At the r²SCAN+rVV10 level, a tetragonal PbZr₀.₅Ti₀.₅O₃(001) thin film (space group P4mm) with silver (001) top and bottom electrodes shorted together (17 cation planes thick, ending in (Zr,Ti)O2, ordered alloy, fcc Ag strained to fit the film, abrupt single-domain model, at the interface that the polarization points toward) (remark: not checked against measurements) shows an areal density of Zr(film)–Ag(electrode) contacts of 12.6 per nm², a smallest interatomic separation between film-side Zr and electrode-side Ag of 3.14 Å, an average Zr(film)–Ag(electrode) contact distance of 3.14 Å, an areal density of Ti(film)–Ag(electrode) contacts of 12.6 per nm², a smallest interatomic separation between film-side Ti and electrode-side Ag of 3.14 Å and an average Ti(film)–Ag(electrode) contact distance of 3.14 Å.